| formula | case | method | remark | result |
|---|---|---|---|---|
| CoCp(CO)2 adsorbed on fluorinated bixbyite In2O3(111), with 3.4 bridging F per nm² | molecularly adsorbed at 0.56 per nm² | r2SCAN+rVV10 | - | net Bader charge on the adsorbate 0.11 e; vacuum level shift on adsorption -0.89 eV |
| bare (0001) face of beta-Si₃N₄ | C atom (bonded to 2 H, C and Al; one of 2 alike) of intact adsorbed AlEt3, adsorbate coverage of 0.67 per nm² | r2SCAN ΔSCF on r2SCAN+rVV10 geometries | its lab check passed, but had no case like this; the surface is metastable, as it has a lower form; at best metastable, as a reacted form is lower | core-level C 1s binding energy (from the vacuum level of the adsorbate-free surface, calibrated to one measured line) 289.51 eV |